compound  space group  method  energy of formation [eV per atom]
BaSrAuCl<sub>2</sub>F<sub>3</sub>  Cmme, No. 67  r2SCAN  -3.00